Simulation summary

rhombohedral GaZnAsS (#160), +0.75% biaxial strain in the (0001) plane / MACE-MPA-0 (machine-learned potential) / energy relative to the unstrained cell 1.101 meV/atom / mean in-plane stress, positive in tension 1.052 GPa
tetragonal Al₂PAs (#115), +2.4% uniaxial strain along [001], other dimensions held / GFN1-xTB (tight binding) / energy relative to the unstrained cell 3.705 meV/atom / uniaxial stress, positive in tension 2.272 GPa
WTe2 (R3m), -1.5% biaxial strain in the (0001) plane / rev-vdW-DF2 / energy relative to the unstrained cell 5.973 meV/atom / mean in-plane stress, positive in tension -2.325 GPa
cubic Zn₄RhSc (#216), -1.2% uniaxial strain along [001] / PBEsol / energy relative to the unstrained cell 1.408 meV/atom / uniaxial stress, positive in tension -2.680 GPa